DFT results

Crystal  Space group  Case  Functional  Remark  Substitutional energy [eV]
clinopyroxene MgGeO3  C2/c  B substituting for Ge, 1 in 8  HSE06 hybrid DFT  -  0.64
In3Ga2P2As3  Cm  Se substituting for P (next to 2 Ga and 2 In), 1 in 6  DFT-LDA  doubtful: it includes the strain energy of another functional's geometry  0.16
PtSnS3Se  C2/m  bismuth replacing platinum (Bi_Pt), 1 out of 8  PET-MAD-S 1.6 (machine-learned potential)  -  0.87
Nb3B2  P4/mbm  cadmium replacing niobium (Cd_Nb) (12-fold site), 1 out of 18  vdW-DF3-opt1  -  1.96
Cu5Mg  P6/mmm  zinc replacing magnesium (Zn_Mg), 1 out of 6  SevenNet-0 (machine-learned potential)  -  0.81
Hf2CSn  R-3m  zirconium replacing hafnium (Zr_Hf), 1 out of 14  MACE-MPA-0 (machine-learned potential)  -  -0.01
Co6CaAs4  P-6m2  iridium replacing cobalt (Ir_Co) (11-fold site), 1 out of 18  DFT (PBEsol)  doubtful: the cells may be in different spin or electronic states, so their differences needn't come from the stated change  0.18
chalcopyrite SnCdAs2  I-42d  tellurium replacing arsenic (Te_As), 1 out of 20  DFT-LDA  doubtful: it includes the strain energy of another functional's geometry  0.08
SnSb2Te4  R-3m  Pt substituting for Sb, 1 in 8  HSE06 hybrid DFT  doubtful: it includes the strain energy of another functional's geometry  0.41
Zr3Ru4Ga  R-3m  Sn substituting for Ga, 1 in 4  rev-vdW-DF2  doubtful: it includes the strain energy of another functional's geometry  0.49
ScRuPtSn  I-4m2  Sb substituting for Sn, 1 in 8  TM  doubtful: it includes the strain energy of another functional's geometry  0.27
BiZnTi6  Pm-3  indium replacing bismuth (In_Bi), 1 out of 4  OFR2  doubtful: it includes the strain energy of another functional's geometry  -0.13
Zn4Be2SeTe5  Cm  aluminum replacing zinc (Al_Zn) (site 4 of 4), 1 out of 12  rev-vdW-DF2  doubtful: it includes the strain energy of another functional's geometry  1.09
Hf2SnS5Se  P3m1  P substituting for Se, 1 in 4  r²SCAN+D3(BJ)  -  2.48
Pb5Mg3S7Se  Cm  tellurium replacing sulfur (Te_S) (site 7 of 7), 1 out of 21  HSE06 hybrid DFT  doubtful: it includes the strain energy of another functional's geometry  0.82
CuLa4O7  C2/m  hafnium replacing lanthanum (Hf_La) (8-fold site), 1 out of 12  vdW-DF3-opt1  doubtful: it includes the strain energy of another functional's geometry  0.06
SnGe  Cm  bismuth replacing germanium (Bi_Ge) (next to 2 Ge and 2 Sn), 1 out of 18  r2SCAN meta-GGA  -  0.53
1T-PtSe2  -  rhodium replacing platinum (Rh_Pt), 1 out of 9  HSE06+D3(BJ)  doubtful: it includes the strain energy of another functional's geometry  -0.77
ScNi5Al4  P4/mmm  Mn substituting for Ni (14-fold site), 1 in 20  r2SCAN meta-GGA  -  1.21
Ge6Si3C  Cm  Sn substituting for Ge (site 3 of 6), 1 in 18  optB88-vdW  doubtful: it includes the strain energy of another functional's geometry  0.70
D022 Pd3V  -  niobium replacing vanadium (Nb_V), 1 out of 8  PET-OMat-S (machine-learned potential)  -  -0.59
BiAgFr2Cl6  Fm-3m  magnesium replacing bismuth (Mg_Bi), 1 out of 4  HSE06 hybrid DFT  doubtful: it includes the strain energy of another functional's geometry  -0.99
Y4Se3S  Pm-3m  bismuth replacing yttrium (Bi_Y) (next to 6 Se), 1 out of 16  MS1  doubtful: it includes the strain energy of another functional's geometry  3.50
VLi2F6  P42/mnm  lead replacing lithium (Pb_Li), 1 out of 8  r²SCAN+rVV10  doubtful: it includes the strain energy of another functional's geometry  2.92